DFT results

| Formula | Space group | Case | Theory | Remark | Result |
|---|---|---|---|---|---|
| Ge6TeSe5 | Cm, no. 8 | - | PBE0@PBE | - | calculated direct band gap 1.428 eV |
| ordered Cs1.5Rb0.5AgP | Pm, no. 6 | Rb(Ag)⁰, 32-atom cell | PBE0 | - | calculated widest DOS gap near the Fermi level EF 2.050 eV; calculated ε(lowest unoccupied) − ε(highest occupied) 2.050 eV |
| ordered YOBr0.5I0.5 | P4mm, no. 99 | - | MACE-MPA-0+D3(BJ) (machine-learned potential) | doubtful: it relaxed to a cell whose proportions differ from the given one's by over 8% | enthalpy of formation -3.12 eV atom⁻¹ |
| ordered Mg0.5Cd0.5S | Pna2_1, no. 33 | (010) surface plane, 4.1 Å film | r2SCAN | - | IP 6.64 eV |
| anti-ThCr2Si2-type BiLa2O2 | - | Vac(O)⁰, 25-atom cell, from the pure elements | SCAN+rVV10 | doubtful: it includes the strain energy of another functional's geometry | defect formation enthalpy ΔHf 6.38 eV |
| NbAs2 | C2/m | Cr substituting for Nb, 6.25% Cr | HSE06 | - | calculated ε(lowest unoccupied) − ε(highest occupied) 0.033 eV; total magnetic moment per cell 1 Bohr magnetons; largest local spin magnetic moment μ_spin 3.013 Bohr magnetons |
| Cu2CaGeSe4 | I-42m, no. 121 | - | HSE06 | - | enthalpy of formation -0.77 eV atom⁻¹ |
| manganese(II) bromide | P6_3mc, no. 186 | Vac(Mn)⁰, 24-atom cell, Br-rich | LDA | doubtful: it includes the strain energy of another functional's geometry | defect formation enthalpy ΔHf -1.51 eV |
| CoFeMnV | F-43m, no. 216 | Va(Fe)⁰, 32-atom cell, from the pure elements | PBEsol | doubtful | defect formation enthalpy ΔHf 2.51 eV |
| In6GaNAs6 | Cm | neutral In vacancy (site 5 of 6), 42-atom cell, from the pure elements | LDA | doubtful: it includes the strain energy of another functional's geometry | defect formation enthalpy ΔHf 3.20 eV |
| AcNa2RbI6 | R3, no. 146 | Vac(I)⁰ (3-fold site), 30-atom cell, from the pure elements | r2SCAN | - | defect formation enthalpy ΔHf 4.02 eV |
| Hg3BeTe4 | I-42m, no. 121 | (100) surface plane, 9.4 Å film | HSE06 | - | surface energy σ 0.40 J/m² |
| Ru3W | I4/mmm, no. 139 | (100) surface plane, 3.8 Å film | r2SCAN | - | mean nearest-neighbour distance 2.490 Å; film thickness measured between the outermost atomic centers 1.801 Å; closest atom–atom distance 2.467 Å |
| Ga3Ba4Ge | Pmm2, no. 25 | Vac(Ga)⁰ (site 2 of 3), 32-atom cell | PBEsol | - | density of states within about 0.4 eV of the Fermi energy 0.915 states/eV per atom |
| CsCl-type RuTi | - | La(Ti), 25% La | r2SCAN | - | density of states within about 0.4 eV of the Fermi energy 0.484 states/eV per atom |
| ZnBeS2 | I-42d, no. 122 | (110) surface plane, 3.6 Å film | LDA | - | IP 6.74 eV |
| TaHfGe | P4/nmm, no. 129 | (001) surface plane, 14.8 Å film | r2SCAN+SOC | - | work function Φ 2.95 eV |
| ordered Zr0.5Ti0.5TaN2 | Pmm2, no. 25 | Mo(Ti), 1 in 4 | r2SCAN | - | length of lattice vector a 2.995 Å; lattice parameter b 5.493 Å; unit-cell parameter c 5.208 Å; avg. dopant–NN distance (6 neighbors) 2.205 Å; relative change in mean atomic volume 0.146 % |
| AuVNb2 | P4/mmm, no. 123 | (110) surface plane, 6.8 Å film | PBEsol | - | density of states within about 0.2 eV of the Fermi energy 0.920 states/eV per atom |
| MnNiSn | P63/mmc | (10-10) surface, 11.2 Å film | PBEsol | - | surface energy σ 1.64 J/m² |
| Ti3FeRh2 | P4/mmm | (110) surface, 4.1 Å film | HSE06 | - | work function Φ 4.23 eV |
| AlIn2GaAs4 | P-42m | - | PET-MAD-S 1.6 (machine-learned potential) | - | highest Γ-point phonon frequency of the simulation cell 331.3 cm-1; enthalpy of mixing ΔH_mix from the P-43m end members AlGa3As4 and AlIn3As4 12.03 meV/atom |
| Mo5V6Ti | Cmmm, no. 65 | (010) surface plane, 6.5 Å film | PET-OMat-S (machine-learned potential) | - | surface energy σ 2.61 J/m² |
| MoPt3 | Pmmm | (110) surface, 4.5 Å film | HSE06 | doubtful: it includes the strain energy of another functional's geometry | surface energy σ 1.86 J/m² |